DFT results

Within r2SCAN on r2SCAN+rVV10 geometries, a surface Pt atom (bonded to 9 Pt, and to N of the adsorbate; 0.2 Å above the adsorbate-free surface's top heavy atom) beside intact adsorbed SiMe3(NMe2) on bare Pt(111) surface (at a coverage of 0.94/nm²) is found to have a Bader atomic charge q(Pt) in the electronic ground state of 0.10 e and a final-state partial charge on Pt from Bader analysis, including the charge of the core hole of 0.12 e.